DFT results

- rhombohedral LuScO₃ (space group R3̄): DFT (r2SCAN) r2SCAN full-QHA average linear CTE at 300 K 6.6 ×10⁻⁶ K⁻¹, absolute ratio of negative- to positive-Grüneisen mode contributions to thermal expansion at 300 K, calculated with r²SCAN 1 %
- tetragonal FeAlN₂ (space group P4̄m2): DFT (r2SCAN) r2SCAN full-QHA average linear CTE at 300 K 3.0 ×10⁻⁶ K⁻¹, absolute ratio of negative- to positive-Grüneisen mode contributions to thermal expansion at 300 K, calculated with r²SCAN 6 %, ratio of lattice thermal conductivity to coefficient of linear thermal expansion at 300 K (r2SCAN) 45.29 MW/m
- orthorhombic TbB₃O₆ (space group Pbcn): DFT (r2SCAN) r2SCAN full-QHA average linear CTE at 300 K 6.0 ×10⁻⁶ K⁻¹, absolute ratio of negative- to positive-Grüneisen mode contributions to thermal expansion at 300 K, calculated with r²SCAN 0.00 %, lowest linear thermal expansion coefficient in any direction at 300 K (r2SCAN) 1.2 ×10⁻⁶ K⁻¹, largest principal thermal expansion coefficient at 300 K calculated with r2SCAN 11.6 ×10⁻⁶ K⁻¹, coefficient of linear thermal expansion α along the lowest-expansion axis (300 K, r²SCAN) 1.2 ×10⁻⁶ K⁻¹
- 3R-CuAlO₂: DFT (r2SCAN) r2SCAN full-QHA average linear CTE at 300 K 6.6 ×10⁻⁶ K⁻¹, absolute ratio of negative- to positive-Grüneisen mode contributions to thermal expansion at 300 K, calculated with r²SCAN 0.00 %, ratio of lattice thermal conductivity to coefficient of linear thermal expansion at 300 K (r2SCAN) 9.67 MW/m; vs measured: linear thermal expansion coefficient 4.1 10⁻⁶/K (delafossite, along c)
- 2H-WS2 (space group P63/mmc): r²SCAN+rVV10 r2SCAN full-QHA average linear CTE at 300 K 6.4 ×10⁻⁶ K⁻¹, absolute ratio of negative- to positive-Grüneisen mode contributions to thermal expansion at 300 K, calculated with r²SCAN 0.00 %, lowest linear thermal expansion coefficient in any direction at 300 K (r2SCAN) 5.5 ×10⁻⁶ K⁻¹, largest principal thermal expansion coefficient at 300 K calculated with r2SCAN 7.4 ×10⁻⁶ K⁻¹
- monoclinic SmTm₉Bi₂Pt₂Sn₇Ge₂SiO₄₂ (space group C2/m): DFT (r2SCAN) r2SCAN full-QHA average linear CTE at 300 K 9.9 ×10⁻⁶ K⁻¹, absolute ratio of negative- to positive-Grüneisen mode contributions to thermal expansion at 300 K, calculated with r²SCAN 0.00 %
- tetragonal YCoC (space group P4₂/mmc): DFT (r2SCAN) r2SCAN full-QHA average linear CTE at 300 K 5.8 ×10⁻⁶ K⁻¹, absolute ratio of negative- to positive-Grüneisen mode contributions to thermal expansion at 300 K, calculated with r²SCAN 3 %
- Cu4Zn (space group I4/m): DFT (r2SCAN) r2SCAN full-QHA average linear CTE at 300 K 17.5 ×10⁻⁶ K⁻¹, absolute ratio of negative- to positive-Grüneisen mode contributions to thermal expansion at 300 K, calculated with r²SCAN 0.00 %, absolute deviation of the average CLTE at 300 K from 21 × 10⁻⁶/K, calculated with r²SCAN 5.1 ×10⁻⁶ K⁻¹
- cubic Mn₇Ni₄Al₅ (space group P4̄3m): DFT (r2SCAN) r2SCAN full-QHA average linear CTE at 300 K 16.2 ×10⁻⁶ K⁻¹, absolute ratio of negative- to positive-Grüneisen mode contributions to thermal expansion at 300 K, calculated with r²SCAN 0.00 %, absolute deviation of the average CLTE at 300 K from 21 × 10⁻⁶/K, calculated with r²SCAN 6.0 ×10⁻⁶ K⁻¹
- hexagonal AlRhO₃ (space group P6₃/mmc): DFT (r2SCAN) r2SCAN full-QHA average linear CTE at 300 K 4.7 ×10⁻⁶ K⁻¹, absolute ratio of negative- to positive-Grüneisen mode contributions to thermal expansion at 300 K, calculated with r²SCAN 0.00 %, ratio of lattice thermal conductivity to coefficient of linear thermal expansion at 300 K (r2SCAN) 21.59 MW/m
- AlB2-type ScB₂ (space group P6/mmm): DFT (r2SCAN) r2SCAN full-QHA average linear CTE at 300 K 6.1 ×10⁻⁶ K⁻¹, absolute ratio of negative- to positive-Grüneisen mode contributions to thermal expansion at 300 K, calculated with r²SCAN 0.00 %; vs measured: linear thermal expansion coefficient 7.1 10⁻⁶/K (293 to 873 K, average over directions)
- tetragonal La₂Be₂SiO₇ (space group P4̄2₁m): DFT (r2SCAN) r2SCAN full-QHA average linear CTE at 300 K 7.1 ×10⁻⁶ K⁻¹, absolute ratio of negative- to positive-Grüneisen mode contributions to thermal expansion at 300 K, calculated with r²SCAN 0.00 %, lowest linear thermal expansion coefficient in any direction at 300 K (r2SCAN) 5.7 ×10⁻⁶ K⁻¹, largest principal thermal expansion coefficient at 300 K calculated with r2SCAN 7.4 ×10⁻⁶ K⁻¹